First-principles data

non-crystalline InGaZnO4, O atom (bonded to 2 Ga and 1 Zn; 3.91 Å from the defect) at an O vacancy (charge +2; the missing O was bonded to 1 Ga and 3 Zn; nearest metals Zn at 2.1 Å, Zn at 2.6 Å, Zn at 2.7 Å, Ga at 2.9 Å and In at 3.5 Å)
functional: r²SCAN
remark: such values missed their lab check; a learned potential made the glass
electric quadrupole coupling constant C_Q of the O-17 nucleus: 3.66 MHz
η_Q: 0.69